Computed values

We ran r2SCAN meta-GGA on LaC6N9 (lanthanum dicyanamide) (Cmcm, #63) and found that its bulk modulus B is 29 GPa. We ran r2SCAN meta-GGA on AuNi3Ge4 (Pm, #6) and found that its crystallographic density Dx is 9.25 g/cc, its ΔE vs. competing phases is 70 meV/atom, its cohesive energy (E_coh) is 4.24 eV atom⁻¹ and its total DOS at the Fermi energy is 0.41 per eV per atom. We ran the study of doping limits (r2SCAN, against HSE06's band edges) on InAsO4 (indium arsenate) (Cmcm, #63) and found that its E_pin(p-type) − E_VBM is 1.12 eV and its CBM energy minus n-type Fermi-level pinning energy is -0.90 eV. We ran r2SCAN meta-GGA on Ir3S8 (R-3) and found that its theoretical bandgap is 0.1 eV. When the (20-21) surface plane of Ga4Pd6La (P-6m2, #187) is calculated with the study of adsorption in HSE06 (starting from r2SCAN's structures), the HSE06 adsorption energy of H is -0.54 eV, the adsorption energy E_ads of CO calculated with the HSE06 hybrid functional is -1.35 eV and the HSE06 adsorption energy of H relative to that of CO is 0.81 eV. When the (001) surface of CrSiTeO8 (P21/c) is calculated with r2SCAN+rVV10 (remark: the crystal distorts in a learned potential), the semilocal electron affinity χ = E_vac − EC is 6.58 eV and the E_vac − E_VBM (semilocal DFT) is 9.01 eV. We ran r2SCAN meta-GGA on Nb26Ti2AlS48 (P-31m, #162) (remark: the magnetic order is undecided) and found that its largest local moment is 0.90 μ_B, its magnetisation μ0M is 0.01 T, its abs(P(EF)) is 22 % and its magnetic energy difference ΔE = E_other − EFM (lowest-energy other order) is 0.0 meV per magnetic atom. We ran r2SCAN meta-GGA on the (121) surface plane of ScPrS3 (Pnma, #62) (remark: 4f levels left out) and found that its ionization energy is 6.2 eV. When Zr28Ti8In8Pb5SnC20Bi6Te (Cm, #8) is calculated with r2SCAN meta-GGA, the crystallographic density Dx is 7.60 g/cc, the ΔE vs. competing phases is 55 meV/atom, the cohesive energy (E_coh) is 5.97 eV atom⁻¹ and the total DOS at the Fermi energy is 0.30 per eV per atom. We ran G0W0 with spin-orbit coupling on AlInO3 (R-3, #148) and found that its theoretical bandgap is 5.1 eV. When the (001) surface plane of Hf3GeSi5 (Cmcm, #63) is calculated with DFT (PBEsol), the work function Φ is 4.3 eV. When ScYBaTe4 (Pnma, #62) is calculated with r2SCAN meta-GGA, the crystallographic density Dx is 5.42 g/cc, the ΔE vs. competing phases is 4 meV/atom and the cohesive energy (E_coh) is 4.50 eV atom⁻¹. When the (0001) surface of Ba5Si4O8Cl10 (P-3m1) is calculated with r2SCAN meta-GGA, the surface energy σ is 0.0 J m-2. We ran r2SCAN meta-GGA on TcTi11Pb12O35F (P1, #1) and found that its crystallographic density Dx is 7.62 g/cc, its ΔE vs. competing phases is 21 meV/atom and its cohesive energy (E_coh) is 5.66 eV atom⁻¹. We ran r2SCAN meta-GGA on Ba(O2)4 (I4/m) and found that its crystallographic density Dx is 2.94 g/cc, its ΔE vs. competing phases is 135 meV/atom, its cohesive energy (E_coh) is 3.33 eV atom⁻¹ and its total DOS at the Fermi energy is 0.18 per eV per atom. We ran r2SCAN+rVV10 on Mo2HgCaO8 (P2_1/c, #14) and found that its ΔEf is -2.2 eV atom⁻¹.